Mg₂ZnI₆ (C2/m, No. 12) | LDA | average electron effective mass 0.62 m0